{"formula": "ScMg5Rh6", "sg": "#65", "xc": "r2SCAN", "interband ε2 at 3 eV": 8.7, "interband ε2 at 5 eV": 7.4}
{"formula": "V2CoPt9", "sg": "#123", "xc": "r2SCAN", "shortest V–Pt bond length [Å]": 2.69, "shortest Co–Pt bond length [Å]": 2.74, "shortest Pt–Pt bond length [Å]": 2.74}